Calculated properties

Experimentally, Na2S2O7 (P-1) has a density of 2.66 g/cm³ (298 K). At the r2SCAN meta-GGA level, Na2S2O7 (space group C2) shows a density of 2.50 g/cm3, an energy relative to the most stable decomposition products of 44 meV/atom and a cohesive energy of 4.24 eV per atom.
At the PBE+U level, RuCrSr2O6 (space group Cmc2_1) shows a density of 5.52 g/cm3.
In experiments on Te2Br (Pnma), the density is 5.8 g/cm³ (single crystal, X-ray density, X-ray diffraction). According to r2SCAN+rVV10, Te2Br (space group Imm2) has a density of 5.52 g/cm3, an energy relative to the most stable decomposition products of 58 meV/atom, a cohesive energy of 2.29 eV per atom and a density of states at the Fermi level of 0.22 per eV per atom.
At the r2SCAN meta-GGA level, CsPdF3 (space group P63/mmc) shows a density of 5.06 g/cm3 and a cohesive energy of 3.54 eV per atom.
According to r2SCAN+rVV10, Mo2Rb3Br9 (space group R3m) has a density of 4.37 g/cm3 and a cohesive energy of 3.31 eV per atom.
At the DFT (PBE) level, Cs5I4Cl (space group R-3m) shows a density of 3.52 g/cm3, an energy relative to the most stable decomposition products of 8 meV/atom and a cohesive energy of 2.68 eV per atom.
In the lab, CdFe2O4 (Fd-3m) shows a density of 5.76 g/cm³ (spinel, X-ray density). At the r2SCAN+U level, spinel CdFe2O4 (space group Fd-3m) shows a density of 5.75 g/cm3 and an energy relative to the most stable decomposition products of 15 meV/atom.
In the lab, Ga2CdS4 (defect chalcopyrite, I-4) shows a density of 4.03 g/cm³. According to r2SCAN meta-GGA, Ga2CdS4 (space group P-3m1) has a density of 4.06 g/cm3, an energy relative to the most stable decomposition products of 78 meV/atom and a cohesive energy of 3.42 eV per atom.
At the r2SCAN+U level, Mn5Rb2O9 (space group P-3m1) shows a density of 4.47 g/cm3.
At the r2SCAN+rVV10 level, ReCl4 (space group C2) shows a density of 4.28 g/cm3, an energy relative to the most stable decomposition products of 16 meV/atom and a cohesive energy of 3.53 eV per atom.
In experiments on AgBiO3 (ilmenite-type, R-3), the density is 8.18 g/cm³ (296 K, from unit cell, neutron powder diffraction). At the r2SCAN meta-GGA level, AgBiO3 (space group Im-3) shows a density of 8.58 g/cm3, an energy relative to the most stable decomposition products of 37 meV/atom, a cohesive energy of 3.42 eV per atom and a density of states at the Fermi level of 0.39 per eV per atom.
According to r2SCAN meta-GGA, BeWB (space group P4/nmm) has a density of 11.95 g/cm3, an energy relative to the most stable decomposition products of 32 meV/atom, a cohesive energy of 6.30 eV per atom and a density of states at the Fermi level of 0.25 per eV per atom.